Q: What does r²SCAN+rVV10 give for Zn2OS (#4)?
A: The density ρ is 4.77 g/cc, the decomposition energy (negative if stable) is 41 meV per atom and the cohesive energy (E_coh) is 3.60 eV atom⁻¹.

Task: estimate the HSE06 hybrid DFT result for FeSiN2 (#33).
Answer: HSE06 mean altermagnetic band splitting 0.017 eV